First-principles data

## Tl2Sn2S3 (C2/c), In substituting for Sn, 1 in 8
PET-OMat-S (machine-learned potential) results
substitution energy: 0.48 eV